Computed values

MnCs2I6 (Fm-3m, #225) by r2SCAN+U => density 4.69 g/cm³, states at Fermi level 0.554 per eV per atom
CdRh2Sm2H2 (P4/mbm, #127) by r2SCAN meta-GGA => density 8.88 g/cm³, states at Fermi level 0.446 per eV per atom
HfZnF6 (R-3, #148) by r2SCAN meta-GGA => density 5.12 g/cm³, energy above competing phases 10 meV/atom, cohesive energy 5.15 eV/atom
V6NbGe6 (P6/mmm, #191) by r2SCAN meta-GGA => density 7.18 g/cm³, cohesive energy 4.83 eV/atom, states at Fermi level 0.574 per eV per atom
K2Ge4O7 (P-3, #147) by r2SCAN meta-GGA => density 3.61 g/cm³, energy above competing phases 92 meV/atom, cohesive energy 4.50 eV/atom
BiPd2O4 (I41/a) by r2SCAN+rVV10 => density 9.38 g/cm³, energy above competing phases -34 meV/atom, cohesive energy 4.18 eV/atom, states at Fermi level 0.55 per eV per atom
CrMnRb2O4 (I-4, #82) by r2SCAN meta-GGA => density 4.18 g/cm³, energy above competing phases 39 meV/atom, cohesive energy 4.43 eV/atom
CrAgKO4 (P1, #1), treated as non-magnetic by r2SCAN+U => density 3.83 g/cm³
alpha-BiBr (C2/m) by r2SCAN+rVV10 => density 6.92 g/cm³, energy above competing phases 14 meV/atom, cohesive energy 2.54 eV/atom
CoNa3Cl6 (R-3, #148) by r2SCAN+U => density 2.35 g/cm³, energy above competing phases 77 meV/atom
RbAgBr3 (I4/mmm), no spin by HSEsol => density 4.80 g/cm³
CoSeO3·H2O (P-1, #2) by r2SCAN+U => density 3.27 g/cm³